At the HSE06 level, the point defect Ge_N in β-Si₃N₄ (P6₃/m, no. 176) (charge -2, spin 1/2, on the N site with 3 Si at a mean 1.74 Å, about Cs symmetry, nucleus: N with 3 Si at 1.72 to 1.76 Å, 3.09 Å from the atom with the most spin) (remark: this charge is never the stable one) shows an isotropic ¹⁴N hyperfine coupling a of 29.0 MHz, an axial ¹⁴N hyperfine coupling b (A∥ = a + 2b) of 1.76 MHz, a quadrupole coupling eQVzz/h of ¹⁴N of -2.30 MHz, a field-gradient asymmetry η of 0.06, a net spin on the atom (in its Voronoi cell) of 0.057 electrons and a net s spin on the atom (in its PAW sphere) of 0.009 electrons. At the r2SCAN on HSE06 geometries level, Ga on N's site in wurtzite GaN (P63mc) (charge 0, spin 1, about C3v symmetry, nucleus: N with 4 Ga at 1.91 to 1.96 Å, 3.28 Å from the atom with the most spin, mean of 3 alike) (remark: in a test radical the isotropic part was over 25% off the all-electron value) shows an isotropic ¹⁴N hyperfine coupling a of 1.22 MHz and an axial ¹⁴N hyperfine coupling b (A∥ = a + 2b) of 0.40 MHz. At the PBEsol on HSE06 geometries level, the point defect As_Al in AlN (charge -3, spin 1/2, about C1 symmetry, nucleus: N with 3 Al at 1.79 to 1.81 Å, 2.57 Å from the atom with the most spin) (remark: this charge is never the stable one) shows an isotropic ¹⁴N hyperfine coupling a of 36.8 MHz, an axial ¹⁴N hyperfine coupling b (A∥ = a + 2b) of 8.08 MHz, a quadrupole coupling eQVzz/h of ¹⁴N of -0.30 MHz and a net spin on the atom (in its Voronoi cell) of 0.174 electrons. According to PBEsol on HSE06 geometries, the V_O-V_O complex in sinoite (Si₂N₂O) (charge -1, spin 1/2, about Cs symmetry, nucleus: N with 3 Si at 1.72 to 1.83 Å, 1.83 Å from the atom with the most spin, mean of 2 alike) has an isotropic ¹⁴N hyperfine coupling a of 16.4 MHz, an axial ¹⁴N hyperfine coupling b (A∥ = a + 2b) of 0.79 MHz, a quadrupole coupling eQVzz/h of ¹⁴N of -2.21 MHz and a net spin on the atom (in its Voronoi cell) of 0.025 electrons. According to r2SCAN on HSE06 geometries, the V_N-V_B complex in hexagonal BN (at the measured lattice, charge -1, spin 1/2, about C2v symmetry, nucleus: N with 3 B at 1.43 to 1.47 Å, 2.49 Å from the atom with the most spin, mean of 2 alike) (remark: in a test radical the isotropic part was over 25% off the all-electron value) has an isotropic ¹⁴N hyperfine coupling a of 7.81 MHz and an axial ¹⁴N hyperfine coupling b (A∥ = a + 2b) of 1.24 MHz.